Simulation summary

| compound | symmetry | theory | heat of formation [eV/atom] | experiment |
|---|---|---|---|---|
| CrF$_{2}$ (chromium(II) fluoride) | C2/m | DFT-PBE | -2.15 | CrF2 (P21/c): formation enthalpy = -181 kcal/mol (single crystal, 298 K) |
| LiSbSe$_{2}$ | P$\bar{3}$m1 | DFT-r2SCAN | -0.68 | - |
| KAuO$_{2}$ (potassium aurate) | Pmmm | DFT-r2SCAN | -0.91 | - |
| U3Ni3Sb4 | I-43d | DFT-PBE | -0.44 | - |